Calculated properties

Within DFT-r2SCAN, an orthorhombic Ba3Au4Ga4(107) slab [Immm] is found to have a surface energy of 0.65 J/m2.
Within r²SCAN+rVV10, the (110) surface of Ca4N2S [I41/amd] is found to have a surface energy of 0.96 J/m2.
The (110) surface of CdZnS2 [I-42d] was studied in DFT-r2SCAN, where its surface energy equals 0.50 J/m2.
Within DFT-r2SCAN, a tetragonal NaPd2Ag(114) slab [I4/mmm] is found to have a surface energy of 0.86 J/m2.
Within DFT-r2SCAN, a L12 ScPd3(110) slab [Pm-3m] is found to have a surface energy of 1.79 J/m2.
an orthorhombic Mn2Ir(151) slab [Cmmm] was studied in DFT-r2SCAN, where its surface energy equals 2.35 J/m2.
Within DFT-PBEsol, a monoclinic Y4Se3S2(201) slab [C2/m] is found to have a surface energy of 0.51 J/m2.
Within DFT-r2SCAN, a tetragonal BeSnP2(111) slab [I-42d] (remark: may be polar) is found to have a surface energy of 1.12 J/m2.
Within DFT-r2SCAN, a tetragonal ordered ZnTe0.5S0.5(103) slab [I-42d] is found to have a surface energy of 0.51 J/m2.
Within DFT-PBEsol, a rhombohedral Li2Cu3Ga(01-12) slab [R-3m] is found to have a surface energy of 1.07 J/m2.
The (311) facet of galaxite (MnAl2O4) was studied in r²SCAN+U (remark: may be polar), where its surface energy equals 1.78 J/m2.
Within DFT-r2SCAN, a NiAs-type CuSn(21-30) slab is found to have a surface energy of 0.79 J/m2.
Within DFT-r2SCAN, the (10-14) surface of NdZnPO [R-3m] is found to have a surface energy of 0.69 J/m2.
Within r²SCAN+rVV10, an orthorhombic Rb2Hg3Se4(010) slab [Ibam] is found to have a surface energy of 0.29 J/m2.
a tetragonal LaRu4B4(100) slab [P4_2/n] was studied in DFT-r2SCAN, where its surface energy equals 2.21 J/m2.
a cubic NaWO3(310) slab [Pm-3m] was studied in DFT-r2SCAN, where its surface energy equals 1.24 J/m2.
Within vdW-DF-cx, the (001) surface of TaMoTe4 [Pmn21] is found to have a surface energy of 0.25 J/m2.
an orthorhombic La2Pd5Cu5(120) slab [Pmmm] was studied in DFT-r2SCAN, where its surface energy equals 1.37 J/m2.
Within DFT-r2SCAN, a hexagonal Ta5Si3N(10-10) slab [P6_3/mcm] is found to have a surface energy of 2.48 J/m2.
a chalcopyrite BeSiAs2(100) slab [I-42d] was studied in DFT-r2SCAN, where its surface energy equals 1.11 J/m2.
a triclinic Lu7Y8CuO16(O2)8(012) slab [P1] was studied in DFT-r2SCAN (remark: may be polar), where its surface energy equals 1.00 J/m2.
an antiperovskite La3SnC(310) slab was studied in DFT-r2SCAN (remark: perhaps lowered by a distortion), where its surface energy equals 0.91 J/m2.
a rhombohedral BaAg2Ga(0001) slab [R-3m] was studied in DFT-r2SCAN, where its surface energy equals 0.69 J/m2.
a marcasite-type OsP2(110) slab was studied in r²SCAN+rVV10, where its surface energy equals 2.39 J/m2.